First-principles data

| Compound | Case | Theory | Remark | Result |
|---|---|---|---|---|
| bare Ge(100) slab with p(2×2) dimer buckling | C atom (bonded to 3 H and C; one of 2 alike) of intact adsorbed acetone, areal coverage of 0.78 per square nanometer | PBEsol ΔSCF on r2SCAN+rVV10 geometries | not checked against measurements | C 1s binding energy shift vs. C bonded to 3 H and C in gas-phase propan-2-one -2.05 eV |
| α-quartz SiO2(0001) with 9.7 geminal silanols per nm² | C atom (in C2H6In; bonded to 3 H and In; one of 2 alike) of the adsorbed product of the step O-H* + InMe3 → O-InMe2* + CH4, coverage 0.70 per nm² | HSE06 ΔSCF on r2SCAN+rVV10 geometries | not checked against measurements; the product may have lower forms | ΔE_B(C 1s) relative to gas-phase TMIn (C bound to 3 H and In) 0.06 eV |
| surface-hydroxylated m-ZrO₂(-111) (4.5 OH_br/nm²) | C atom (bonded to 3 H and C; one of 2 alike) of intact adsorbed acetone, areal coverage of 0.75 per square nanometer | HSE06 ΔSCF on r2SCAN+rVV10 geometries | not checked against measurements; a bond of the surface opens | C 1s binding energy shift vs. C bonded to 3 H and C in gas-phase propan-2-one -1.55 eV |
| clean, distorted cubic TaN(100) surface | C atom (bonded to H, 2 C and Co; one of 4 alike) of intact adsorbed CoCp2, areal coverage of 0.65 per square nanometer | RPBE ΔSCF on r2SCAN+rVV10 geometries | not checked against measurements; the thin slab distorts; the surface is metastable, as it has a lower form; partly dissociated, with a bond stretched by over 18%; the slab is probably too thin, so it may be 0.4 eV off | XPS chemical shift of C 1s vs. C bonded to 4 H in CH₄(g) (adsorbate-free surface work function added) -3.45 eV |